Simulation summary

At the r2SCAN+rVV10 level, eta-Hf3N2 in R-3m (partner: GaN(10-10), face: (0 0 1)) shows an adhesion energy per unit area on GaN(101̄0) at the r²SCAN+rVV10 level of 3.89 J m-2.
At the r2SCAN+rVV10 level, Pt3InSn in R-3m (partner: GaN(10-10)) shows an adhesion energy per unit area on GaN(101̄0) at the r²SCAN+rVV10 level of 1.45 J m-2.
According to r2SCAN+rVV10, VCr2C2 in Cmcm (partner: GaN(10-10)) has an adhesion energy per unit area on GaN(101̄0) at the r²SCAN+rVV10 level of 2.35 J m-2 and a r2SCAN+rVV10 wetting ratio with GaN(101̄0) of 0.42.